compound, symmetry, method, volumetric mass density [g/cm3], E_compound − E_competing phases [meV per atom], E_coh per atom [eV per atom]
Ca2PdTiO6, C2/m, r2SCAN meta-GGA, 4.95, 50, 5.52
TaTlBr5Cl3, P1, r2SCAN+rVV10, 5.00, 37, 3.24